Calculated properties

Compound & Case & Functional & MoF height at 186.34 fs relative to its initial position [angstrom] & MoF height at 238.65 fs relative to its initial position [angstrom] \\
\hline
clean Mo(100) + 5.1 F/nm² & recoil ejection of MoF from the surface, MoF incl. shared ligands, outward surface-normal recoil of 7.331 eV (one trajectory), 9 Mo-Mo and 1 F-Mo surface bonds, Mo 1.48 Å below the top atom, 0.79 nm² cell, 0 K & r2SCAN molecular dynamics & 3.53 & 4.00 \\